Calculated properties

r2SCAN+rVV10 run on Sn2GeS4 [P21/c] finished: effective mass of electrons in the layer plane = 0.45 m₀, electron DOS mass mde = 0.68 m₀, effective density of states in the conduction band at room temperature = 1.4e+19 per cm³, energy of the next conduction band above the lowest one = 0.42 eV, hole effective mass = 1.6 m₀, in-plane hole effective mass m*h,∥ = 1.8 m₀
r2SCAN+rVV10 run on Tl2LaAcSe4 [#10] finished: zz component of the La electric-field-gradient tensor in its principal axis system = 3.53 ×10²¹ V/m², asymmetry parameter of the electric field gradient at La = 0.17, La quadrupolar coupling magnitude = 17.6 MHz, highest zero-field quadrupole resonance frequency of the La nuclei = 3.76 MHz, zz component of the Ac electric-field-gradient tensor in its principal axis system = 9.81 ×10²¹ V/m², asymmetry parameter of the electric field gradient at Ac = 0.29